Computed values

the gas-phase reaction SiCl3OC(CH3)(CHC(CH3)(O)) → CH3CCC(CH3)O + SiCl3OH; r2SCAN-D4//PBE0-D3(BJ) (remark: the same calculation in ωB97M-V missed its lab check on main-group barriers); activation enthalpy ΔH‡ at 298 K, one step: 301.9 kJ mol⁻¹
gas-phase reaction As(OiPr)3 + NH3 → As(NH2)(OiPr)2 + iPrOH; r2SCAN-D4//PBE0-D3(BJ) (remark: not checked against measurements; the barrier from the reactants' complex may be much higher); single-step enthalpy of the transition state relative to separated reactants at 298 K: 87.3 kJ mol⁻¹
gas-phase reaction SiH3(NiPr2) + HF → SiH2F(NiPr2) + H2; CCSD(T)//PBE0-D3(BJ) (remark: not checked against measurements; the barrier from the reactants' complex may be much higher); single-step enthalpy of the transition state relative to separated reactants at 298 K: 110.4 kJ mol⁻¹
gas-phase reaction SnMe3(NEt2) → SnHMe3 + EtN=CHMe; ωB97M-V//PBE0-D3(BJ) (remark: not checked against measurements); ΔH‡_298K for a single step: 244.7 kJ mol⁻¹; Gibbs activation energy of the one-step reaction at 298 K and 1 bar: 247 kJ mol⁻¹; Gibbs activation energy of the one-step reaction at 500 K and 1 bar: 247 kJ mol⁻¹; Gibbs activation energy of the one-step reaction at 700 K and 1 bar: 247 kJ mol⁻¹
gas-phase reaction SiH3(NSi2H6) + HF → SiH2F(NSi2H6) + H2, NSi2H6: disilylamido; ωB97M(2)//PBE0-D3(BJ) (remark: not checked against measurements; the barrier from the reactants' complex may be much higher); single-step enthalpy of the transition state relative to separated reactants at 298 K: 110.8 kJ mol⁻¹
gas-phase reaction WO(OtBu)4 → WO(OH)(OtBu)3 + Me2C=CH2; r2SCAN-D4//ωB97M-V (remark: not checked against measurements); ΔH‡_298K for a single step: 172.3 kJ mol⁻¹
gas-phase ligand exchange Al(CH3CH(CH3)O)(CH3)2 + Si2H6 → AlH(CH3)2 + CH3CH(CH3)OSiH2SiH3; r2SCAN-D4//ωB97X-D3(BJ) (remark: not checked against measurements; the saddle lies below the separated products); enthalpic barrier at 298 K from infinitely separated reactants along the singlet reaction path: -1.8 kJ mol⁻¹
gas-phase reaction Hf(CH3)2Cp2 + Si(NH2)4 → Hf(CH3)(NH2)Cp2 + Si(CH3)(NH2)3, second reactant: a molecular model of an amino group; surface modeled: silicon nitride; PBE0-D3(BJ)//ωB97X-D3(BJ) (remark: not checked against measurements; another of the model's groups binds in the highest saddle, which may lie too low); enthalpic barrier at 298 K from infinitely separated reactants along the singlet reaction path: 88.7 kJ mol⁻¹
the gas-phase reaction Ge(iPr-amd)2 + H2O → Ge(OH)(iPr-amd) + HiPr-amd, iPr-amd: N,N'-diisopropylacetamidinato; PBE0-D3(BJ) (remark: not checked against measurements; the reactants first form a complex; the barrier from the reactants' complex may be much higher); single-step enthalpy of the transition state relative to separated reactants at 298 K: -6.7 kJ mol⁻¹; ΔS^‡ of the elementary step at 298 K and 1 bar, vs. separated reactants: -158 J/(mol K)
gas-phase silylation reaction Mo(N(CH3)2)4 + SiH4 → Mo(N(CH3)2)3(SiH3) + HN(CH3)2; r2SCAN-D4//ωB97X-D3(BJ) (remark: not checked against measurements); ΔH‡(298 K) relative to separated reactants on the triplet surface: 116.9 kJ mol⁻¹
gas-phase reaction Si(CH3)3(OCH3) + HOSiH2OSiH2OH → Si(CH3)3(OSiH2OSiH2OH) + CH3OH, second reactant: a molecular model of a pair of neighbouring silanols; surface modeled: silica; PW6B95-D3(BJ)//ωB97X-D3(BJ) (remark: not checked against measurements; a proton relay through the neighboring OH wasn't searched, and can be far lower); enthalpic barrier at 298 K from infinitely separated reactants along the singlet reaction path: 87.8 kJ mol⁻¹
gas-phase reaction Pb(OEt)2 → PbH(OEt) + MeCHO; PBE0-D3(BJ) (remark: not checked against measurements; the saddle lies below the separated products); ΔH‡_298K for a single step: 101.7 kJ mol⁻¹; entropy of activation at 298 K and 1 bar (one step): -8 J/(mol K)
gas-phase reaction Ir(Me-amd)(CO)2 + NH3 → Ir(NH2)(CO)2 + HMe-amd, Me-amd: N,N'-dimethylacetamidinato; CCSD(T)//PBE0-D3(BJ) (remark: not checked against measurements; the saddle lies below the separated products; the reactants first form a complex; the barrier from the reactants' complex may be much higher); single-step enthalpy of the transition state relative to separated reactants at 298 K: -14.8 kJ mol⁻¹
the gas-phase reaction Al(CH2CHCH2)Cl2 → AlHCl2 + CH2CCH2; ωB97M(2)//PBE0-D3(BJ) (remark: the same calculation in ωB97M-V missed its lab check on main-group barriers; a bond opens before this saddle, over an unknown barrier); activation enthalpy ΔH‡ at 298 K, one step: 195.1 kJ mol⁻¹
gas-phase reaction Mg(Me-amd)2 + H2O → Mg(OH)(Me-amd) + HMe-amd, Me-amd: N,N'-dimethylacetamidinato; PBE0-D3(BJ) (remark: not checked against measurements; the saddle lies below the separated products; the reactants first form a complex; the barrier from the reactants' complex may be much higher); single-step enthalpy of the transition state relative to separated reactants at 298 K: -48.1 kJ mol⁻¹; ΔS^‡ of the elementary step at 298 K and 1 bar, vs. separated reactants: -160 J/(mol K)
the gas-phase abstraction Ti(CH3)Cl3 + H → Ti(CH3)Cl2 + HCl; CCSD(T)//ωB97X-D3(BJ) (remark: the same calculation in ωB97M-V missed its lab check on activation energies; a far lower saddle may exist; its basis overbinds saddles with such heavy atoms, so the barrier is probably too low); enthalpy of the doublet transition state relative to the separated reactants at 298 K: 8.6 kJ mol⁻¹
the gas-phase reaction Si5H12 + NH3 → Si(SiH3)3(NH2) + SiH4; CCSD(T)//PBE0-D3(BJ) (remark: not checked against measurements; the barrier from the reactants' complex may be much higher); single-step enthalpy of the transition state relative to separated reactants at 298 K: 174.8 kJ mol⁻¹
gas-phase reaction Ge(vinyl)4 → GeH(vinyl)3 + C2H2; CCSD(T)//PBE0-D3(BJ) (remark: not checked against measurements; a lower saddle may have been missed); ΔH‡_298K for a single step: 370.5 kJ mol⁻¹
gas-phase reaction GaH2(OH) → GaH + H2O; ωB97M-V//PBE0-D3(BJ) (remark: not checked against measurements); ΔH‡_298K for a single step: 242.5 kJ mol⁻¹; Gibbs activation energy of the one-step reaction at 298 K and 1 bar: 239 kJ mol⁻¹; Gibbs activation energy of the one-step reaction at 500 K and 1 bar: 237 kJ mol⁻¹; Gibbs activation energy of the one-step reaction at 700 K and 1 bar: 236 kJ mol⁻¹
gas-phase reaction MoCl5 + Si(OOH)(OSiH3)3 → Mo(OOSi(OSiH3)3)Cl4 + HCl, second reactant: a molecular model of a hydroperoxide; surface modeled: silica; PBE0-D3(BJ)//ωB97X-D3(BJ) (remark: not checked against measurements; another of the model's groups binds in the highest saddle, which may lie too low); enthalpy of the doublet transition state relative to the separated reactants at 298 K: 3.8 kJ mol⁻¹
the gas-phase reaction WF6 + SiH3NHSiH3 → W(N(SiH3)2)F5 + HF, second reactant: a molecular model of an imide bridge; surface modeled: silicon nitride; r2SCAN-D4//ωB97X-D3(BJ) (remark: not checked against measurements); enthalpic barrier at 298 K from infinitely separated reactants along the singlet reaction path: 99.3 kJ mol⁻¹
gas-phase ligand exchange Ta((CH3)3CN)(N(CH3)2)3 + Si2H6 → TaH((CH3)3CN)(N(CH3)2)2 + CH3N(CH3)SiH2SiH3; r2SCAN-D4//ωB97X-D3(BJ) (remark: not checked against measurements; the saddle lies below the separated products); enthalpic barrier at 298 K from infinitely separated reactants along the singlet reaction path: 30.5 kJ mol⁻¹
gas-phase reaction In(OtBu) → In(OH) + Me2C=CH2; ωB97M(2)//PBE0-D3(BJ) (remark: not checked against measurements); ΔH‡_298K for a single step: 258.4 kJ mol⁻¹
the gas-phase reaction SiH3(NEt2) → SiH3(NHEt) + C2H4; PBE0-D3(BJ) (remark: not checked against measurements); ΔH‡_298K for a single step: 280.2 kJ mol⁻¹; entropy of activation at 298 K and 1 bar (one step): -5 J/(mol K)